TaNbW2B4 in Pmm2 by DFT-r2SCAN → density of states at the Fermi energy including spin-orbit interaction 0.35 per eV per atom, cohesive energy Ec including the spin-orbit interaction 7.36 eV per atom
C₃₆H₃₆N₂Si₂ in P-1, no. 2 by r2SCAN+rVV10 → mh* (3° from b) 35 m0
V₂Ni₂Ga in Cmmm, no. 65 by DFT-r2SCAN (remark: metallic, and in good metals electrons carry most of the heat) → K/G 3.58, longitudinal wave speed cL 5.42 km/s, speed of sound (transverse waves) 2.45 km/s, average sound velocity 2.76 km/s, Debye temperature 356 K, amorphous limit of the lattice thermal conductivity 1.1 W m-1 K-1
La₈RhIr₃Au₄ in R-3m, no. 166 by DFT-r2SCAN → interband ε2 at 0.5 eV 56, interband ε2 at 0.75 eV 18, interband ε2 at 1 eV 15, interband ε2 at 1.25 eV 23, interband ε2 at 1.5 eV 28, interband ε2 at 2 eV 15
RbAsClF₃ in P-1, no. 2 by DFT-r2SCAN → mh* (3° from b) 5.0 m0, hole effective mass along a direction 15° from [10−1] 13 m0, hole effective mass along a direction 28° from [111] 22 m0
CaRu₂GeC in Cmcm, no. 63 by DFT-r2SCAN → absorption cross section per unit volume of a small sphere in water from 400 to 700 nm 18 μm²/μm³, absorption cross section per unit volume of a small sphere in water from 700 to 1350 nm 7.1 μm²/μm³
NbVSb4 in Cm by DFT-r2SCAN → Nb-site Vzz -5.47 ×10²¹ V/m², electric field gradient asymmetry η at the niobium nucleus 0.33, magnitude of the Nb quadrupole coupling constant 42.3 MHz, maximum niobium nuclear quadrupole resonance (NQR) frequency 7.00 MHz, V-site Vzz -3.79 ×10²¹ V/m², electric field gradient asymmetry η at the vanadium nucleus 0.25
CaCu₃Ga₄ in P4/mmm, no. 123 by DFT-r2SCAN → Ca-site Vzz 2.24 ×10²¹ V/m², electric field gradient asymmetry η at the calcium nucleus 0.00, magnitude of the Ca quadrupole coupling constant 2.21 MHz, maximum calcium nuclear quadrupole resonance (NQR) frequency 0.474 MHz, Ga-site Vzz -1.96 ×10²¹ V/m², electric field gradient asymmetry η at the gallium nucleus 0.78
La₄Ir₂Ge in I-42d, no. 122 by DFT-r2SCAN → mean Bader charge on lanthanum atoms 1.35 e, mean Bader charge on iridium atoms -1.86 e, mean Bader charge on germanium atoms -1.70 e
K₂CrI₄ in I4/mmm, no. 139 by r2SCAN+U+rVV10 → lightness (L*) 36, redness (a*) -1, colour coordinate b* -3, C* (CIELAB color) 3
MgMnSi4O10 in P4/ncc by r2SCAN+U → number of electrons in occupied 3d states per Mn atom 5.1, occupied Mn 3d band center relative to the valence band maximum -2.85 eV, number of electrons in occupied 3p states per Si atom 0.9, occupied Si 3p band center relative to the valence band maximum -6.34 eV, number of electrons in occupied 2p states per O atom 5.2, occupied O 2p band center relative to the valence band maximum -4.33 eV
ThH2Cl2 in R-3m by r2SCAN+rVV10 → hole effective mass in the ab plane 0.85 m0, mh* along c 8.7 m0
Ti₆PtZn₅ in Cmmm, no. 65 by DFT-r2SCAN → number of electrons in occupied 3d states per Ti atom 3.1, occupied Ti 3d band center relative to the Fermi level -1.52 eV, number of electrons in occupied 5d states per Pt atom 9.0, occupied Pt 5d band center relative to the Fermi level -3.98 eV, number of electrons in occupied 3d states per Zn atom 9.9, occupied Zn 3d band center relative to the Fermi level -7.22 eV
HfTa₃B₄ in Pmm2, no. 25 by DFT-r2SCAN → partial DOS of Hf 5d states at EF per eV and Hf atom 0.28, partial DOS of Ta 5d states at EF per eV and Ta atom 0.37, partial DOS of B 2p states at EF per eV and B atom 0.045
Nb₃CSe₃ in P2₁/m, no. 11 by DFT-r2SCAN → C-site Vzz 0.33 ×10²¹ V/m², electric field gradient asymmetry η at the carbon nucleus 0.62
RbSn₂Br₅ in I4/mcm, no. 140 by r2SCAN+rVV10 → hydrostatic pressure coefficient of the energy gap -86.4 meV/GPa, calculated ∂Eg/∂(ln V) 1.34 eV, bulk modulus under hydrostatic loading 15.5 GPa
Zr₄GaGe in P4/mcc, no. 124 by DFT-r2SCAN → Zr-site Vzz 6.01 ×10²¹ V/m², electric field gradient asymmetry η at the zirconium nucleus 0.18, magnitude of the Zr quadrupole coupling constant 25.6 MHz, maximum zirconium nuclear quadrupole resonance (NQR) frequency 7.63 MHz, Ga-site Vzz 7.01 ×10²¹ V/m², electric field gradient asymmetry η at the gallium nucleus 0.00
MgIn5 in C2/m by DFT-r2SCAN → Mg-site Vzz 0.39 ×10²¹ V/m², electric field gradient asymmetry η at the magnesium nucleus 0.20, magnitude of the Mg quadrupole coupling constant 1.90 MHz, maximum magnesium nuclear quadrupole resonance (NQR) frequency 0.565 MHz
PtZnSi in Pnma, no. 62 by DFT-r2SCAN → E_f -0.5 eV per atom
C₂₈H₃₆O₂S₄Si₂ in P-1, no. 2 by r2SCAN+rVV10 → hole effective mass along the a axis 0.20 m0
YNiCuIn in F-43m, no. 216 by DFT-r2SCAN → wavelength of the dip in R(λ) 410 nm, reflectance at the dip 30 %
Y2TiRh2 in C2/c by DFT-r2SCAN → calculated E_gap 0.0 eV
Hf₂TiInB in P4/mmm, no. 123 by DFT-r2SCAN → interband ε2 at 3 eV 22, interband ε2 at 5 eV 8.2
La₂Au₄GaSn₃ in P-4m2, no. 115 by DFT-r2SCAN → minimum Au–Sn interatomic distance 2.65 Å, minimum Au–Ga interatomic distance 2.69 Å, minimum La–Sn interatomic distance 3.49 Å